Simulation summary

Within PBEsol+D3(BJ), 3R-Lu₂CCl₂ is found to have a CBM effective mass of 0.42 mₑ. TaRu₄Ge₃ (tantalum ruthenium germanide) (space group I4/mmm, #139) was studied in PET-OMat-S (machine-learned potential), where its average volume per atom equals 14.6 Å3/atom. Ga₄BPAs₄ (space group Imm2, #44) was studied in PET-MAD-S 1.6 (machine-learned potential), where its average volume per atom equals 20.2 Å3/atom. Within PBEsol, Sr₃GeS (space group Pm3̄m, #221) is found to have an average volume per atom of 33.9 Å3/atom. Within LDA, zinc monoxide (ZnO) (space group P3m1, #156) ((0001) biaxial strain, ε = +3.6%) is found to have a hole eff. mass (directional harmonic avg.) of 0.377 mₑ. When unstrained ZnO (wurtzite, P63mc) is measured, the hole mass is 0.59 m_e. Within optB88-vdW, VCoGe (vanadium cobalt germanide) (space group Pnma, #62) ((001) biaxial strain, ε = -2.4%) (remark: doubtful: the average over energy may be far from the value at the Fermi level itself, and can even change the other way) is found to have a DOS within ~0.4 eV of EF of 0.902 states/eV per atom. the Gd-Cu-Zn-Ag compound Gd₆Cu₂ZnAg₃ (space group I4mm, #107) was studied in r2SCAN, where its formation energy per atom equals -0.22 eV atom⁻¹. Within HSE06, BaPbAl₄S₈ (barium lead aluminum sulfide) (space group P422, #89) is found to have a lattice parameter along the a axis of 7.611 Å, a unit-cell parameter c of 5.909 Å, a crystal density of 3.439 g/cm³, an average nearest-neighbor distance ⟨dNN⟩ of 2.390 Å, a shortest Al–X distance (X in the first shell) of 2.249 Å and a longest Al bond length in the first coordination shell of 2.269 Å. ordered Cd₀.₇₅Zn₀.₂₅Se (space group R3m, #160) was studied in LDA, where its Debye temperature ΘD from the average sound velocity equals 184.9 K. Within DD-r²SCANH, Sn2SiGeO8 (space group Pmma) is found to have a theoretical min. direct gap of 4.693 eV. bismuth tungsten oxide (Bi₂WO₆) (space group C2/m, #12) ((100) biaxial strain, ε = -1%) was studied in r2SCAN, where its hole eff. mass (directional harmonic avg.) equals 1.955 mₑ, its strain energy per atom equals 2.535 meV atom⁻¹ and its mean in-plane stress (negative in compression) equals -2.749 GPa. Within MACE-MPA-0 (machine-learned potential), the Ti-Mn-Ir-Pt compound TiMnIrPt (space group Pmmm, #47) (remark: without LO-TO splitting) is found to have a top zone-centre optical mode of 252 cm⁻¹. Hf₃Co₂V₂Si₅ (hafnium cobalt vanadium silicide) (space group Pmm2, #25) was studied in r2SCAN, where its crystal density equals 7.521 g/cm³, its average nearest-neighbor distance ⟨dNN⟩ equals 2.382 Å, its lattice parameter along the a axis equals 4.052 Å, its lattice parameter b equals 8.036 Å, its unit-cell parameter c equals 6.074 Å and its mean distance between the vanadium site and the 8 closest atoms equals 2.658 Å. Within r2SCAN, the Mo-Rh-Co compound Mo₂RhCo (space group P4/mmm, #123) is found to have a B0 of 283 GPa. Within HSE06, BeZnSi₂As₄ (space group C2, #5) is found to have a theoretical energy band gap of 1.71 eV. AlSCl (space group R3m, #160) was studied in HSE06+D3, where its average volume per atom equals 23.8 Å3/atom.